HfSnSe4 in P2/m, sheet, 2 layers by LDA → E<sub>vac</sub> − E<sub>F</sub> 6.1 eV
Bi<sub>4</sub>Se<sub>3</sub>S<sub>2</sub>Te in Cm, #8 by PET-OMat-S+D3(BJ) (machine-learned potential) → VRH shear modulus G 18.21 GPa, Hill-averaged Young's modulus 46.46 GPa, highest Gamma-point phonon wavenumber of the calculated cell 229.6 cm-1, enthalpy of mixing ΔH<sub>mix</sub> from the C2/m end members Bi<sub>4</sub>Se<sub>5</sub>Te and Bi<sub>4</sub>S<sub>5</sub>Te 1.606 meV atom⁻¹
Cd<sub>5</sub>S<sub>4</sub>Se in Imm2, #44 by PET-MAD-S 1.6 (machine-learned potential) → heat of formation -0.8 eV per atom
Pt2SSe3 in P-3m1, neutral S interstitial, 36-atom cell, from the pure elements by PBE+D3(BJ) → E<sub>f</sub> 1.5 eV
PtSeTe in P3m1, #156, Te<sub>Se</sub><sup>0</sup>, cell size N<sub>atoms</sub> = 27 by r2SCAN+D3(BJ) → average outward movement of the atoms coordinating the defect site 0.018 Å, maximum displacement of a host atom from its unrelaxed position 0.031 Å
titanium monosilicide (TiSi), slab model of the (010) surface, ~8 Å thick by GGA-PBE → near-Fermi-level density of states (DOS, window half-width ≈ 0.2 eV) 0.848 states/eV per atom
zirconium monosulfide (ZrS) in P4/nmm, #129, (110) slab, slab thickness = 10.2 Å by GGA-PBE → near-Fermi-level density of states (DOS, window half-width ≈ 0.2 eV) 0.610 states/eV per atom
C<sub>5</sub>Si in P3m1, #156, Vac<sub>C</sub><sup>0</sup> (site 2 of 5), biaxially strained by +0.75% in the (0001) plane ({111} in cubic notation), cell of 54 atoms, silicon-rich conditions by GGA-PBEsol → E<sub>f</sub> 0.6 eV